Ca<sub>3</sub>GeSi<sub>2</sub>O<sub>9</sub> (C2/c, monoclinic) | r2SCAN | net spin moment 0.00 μ_B/atom